Computed values

| Formula | Space group | Theory | Highest nuclear quadrupole resonance frequency of ⁵¹V [MHz] |
|---|---|---|---|
| Ta₅VRu₂ | I4/mmm, No. 139 | r²SCAN+rVV10 | 0.79 |
| V₃Ru₃Si₂ | R32, No. 155 | r²SCAN+rVV10 | 0.11 |